{"formula": "PdHf7N8", "sg": "Cm", "case": "near pair", "xc": "PBEsol", "shortest distance between the two Pd atoms [Å]": 2.697}
{"formula": "Fe7PdB4", "sg": "Amm2", "case": "far pair", "xc": "r²SCAN", "shortest distance between the two Pd atoms [Å]": 4.284}